Simulation summary

We ran HSE06 on r²SCAN geometries on an O atom (bonded to 1 In and 3 Zn; 3.84 Å from the defect) at interstitial H (charge +1; as a hydroxyl; nearest metals Zn at 2.5 Å, Ga at 2.6 Å, In at 2.6 Å, Zn at 2.9 Å and In at 3.1 Å) in amorphous InGaZnO4 (cooled at 270 K/ps) (remark: such values missed their lab check; a learned potential made the glass) and found that its ¹⁷O quadrupole coupling C_Q (eQV_zz/h) is -2.05 MHz.